Simulation summary

| Compound | Space group | Functional | Result |
|---|---|---|---|
| Ra2S4U | Pbam, orthorhombic | r2SCAN+rVV10 | effective electron mass in the c direction 2.0 m₀; effective mass of electrons along the crystallographic a axis 4.2 m₀; b-axis electron effective mass 7.9 m₀ |
| KSbBr4 | C2/c | r2SCAN+rVV10 | shortest Sb–Br distance 2.69 Å; shortest K–Br distance 3.20 Å |
| Ba2S6ScTa | R-3m, rhombohedral | r2SCAN shifted to the HSE06 gap | computed onset energy in excess of the band gap E_g 0.53 eV; optical absorption edge at 10 μm⁻¹ (direct transitions only) 1.95 eV; direct contribution to the absorption coefficient at 589 nm 17 per μm; ideal PCE at 0.5 μm absorber thickness (direct transitions only) 19.6 % |
| ClInO3Ra2 | P4/nmm, tetragonal | r²SCAN | EFG tensor eigenvalue V_zz for In 2.84 ×10²¹ V/m²; electric field gradient asymmetry η at the indium nucleus 0.00; magnitude of the In quadrupole coupling constant 53.0 MHz; highest-frequency In NQR line 8.84 MHz; EFG tensor eigenvalue V_zz for Cl 1.58 ×10²¹ V/m²; electric field gradient asymmetry η at the chlorine nucleus 0.00 |
| Au2In3La | C2/m, monoclinic | r²SCAN | imaginary dielectric function ε_2 (interband only) at 3 eV 12; imaginary dielectric function ε_2 (interband only) at 5 eV 5.3 |
| O12W4Zr | I4/mmm, tetragonal | r2SCAN+U | EFG tensor eigenvalue V_zz for Zr -1.95 ×10²¹ V/m²; electric field gradient asymmetry η at the zirconium nucleus 0.00; magnitude of the Zr quadrupole coupling constant 8.32 MHz; highest-frequency Zr NQR line 2.50 MHz; EFG tensor eigenvalue V_zz for W -18.1 ×10²¹ V/m²; electric field gradient asymmetry η at the tungsten nucleus 0.10 |
| alpha-As3V4 | - | r²SCAN | net magnetic moment μ 0.00 Bohr magnetons per atom |
| FIRa | P4/nmm, tetragonal | r2SCAN+rVV10 | EFG tensor eigenvalue V_zz for Ra 14.2 ×10²¹ V/m²; electric field gradient asymmetry η at the radium nucleus 0.00; EFG tensor eigenvalue V_zz for I 0.152 ×10²¹ V/m²; electric field gradient asymmetry η at the iodine nucleus 0.00; magnitude of the I quadrupole coupling constant 2.52 MHz; highest-frequency I NQR line 0.757 MHz |